First-principles data

Task: estimate the r2SCAN with HSE06 band edges result for Se on S's site in KPt2S3 (R-3m) (in the growth that favours it most).
Answer: charge-state 0 formation energy (E_F at the VB maximum) 0.06 eV, charge-state -1 formation energy (E_F at the VB maximum) 2.55 eV and charge-state -2 formation energy (E_F at the VB maximum) 5.28 eV

Task: estimate the r2SCAN with HSE06 band edges result for Mg at the Al position in ordered In0.25Al0.75P (P-43m, No. 215) (under the most favorable growth conditions for the defect) (remark: further charges may be stable).
Answer: charge-state -1 formation energy (E_F at the VB maximum) 1.68 eV

Task: estimate the r2SCAN+rVV10 with HSE06 band edges result for the Se vacancy in AlAgTeSe (I212121, No. 24) (under the most favorable growth conditions for the defect).
Answer: charge-state +2 formation energy (E_F at the VB maximum) 0.83 eV, charge-state +1 formation energy (E_F at the VB maximum) 2.24 eV, charge-state 0 formation energy (E_F at the VB maximum) 1.84 eV, charge-state -1 formation energy (E_F at the VB maximum) 3.50 eV and charge-state -2 formation energy (E_F at the VB maximum) 5.63 eV

Task: estimate the r2SCAN+rVV10 with HSE06 band edges result for O vacancy in WO2Cl2 (Pmc21) (site 2a at 0 0.01 0.23, in equilibrium with the phases into which the crystal would decompose) (remark: further charges may be stable).
Answer: charge-state +2 formation energy (E_F at the VB maximum) -3.42 eV

Q: What does r2SCAN with HSE06 band edges give for Ta on the Lu site in M'-type TaLuO4 (under the most favorable growth conditions for the defect)?
A: The charge-state +2 formation energy (E_F at the VB maximum) is -7.08 eV, the charge-state +1 formation energy (E_F at the VB maximum) is -3.00 eV, the charge-state 0 formation energy (E_F at the VB maximum) is 1.86 eV, the charge-state -1 formation energy (E_F at the VB maximum) is 6.85 eV, the charge-state -2 formation energy (E_F at the VB maximum) is 11.98 eV and the charge-state -3 formation energy (E_F at the VB maximum) is 17.53 eV.

Q: What does r2SCAN with HSE06 band edges give for Br at the Se position in RuAsSe (P21, No. 4) (2a site at x = 0.35, y = 0.88, z = 0.88, growth conditions giving the lowest defect formation energy) (remark: further charges may be stable)?
A: The charge-state +1 formation energy (E_F at the VB maximum) is 0.46 eV and the charge-state 0 formation energy (E_F at the VB maximum) is 1.89 eV.

Task: estimate the r2SCAN with HSE06 band edges result for F at the O position in Th2NaK3O6 (C2/c, No. 15) (8f position, fractional coordinates 0.15, 0.27, 0.65, synthesis conditions most favouring the defect) (remark: further charges may be stable).
Answer: charge-state +1 formation energy (E_F at the VB maximum) -2.43 eV and charge-state -1 formation energy (E_F at the VB maximum) 8.27 eV

Q: What does r2SCAN+rVV10 with HSE06 band edges give for the Ge vacancy in Cs2GeCl6 (Fm-3m, No. 225) (under the most favorable growth conditions for the defect)?
A: The charge-state +2 formation energy (E_F at the VB maximum) is 3.44 eV, the charge-state +1 formation energy (E_F at the VB maximum) is 4.21 eV, the charge-state 0 formation energy (E_F at the VB maximum) is 5.14 eV, the charge-state -1 formation energy (E_F at the VB maximum) is 7.10 eV, the charge-state -2 formation energy (E_F at the VB maximum) is 10.13 eV and the charge-state -3 formation energy (E_F at the VB maximum) is 14.57 eV.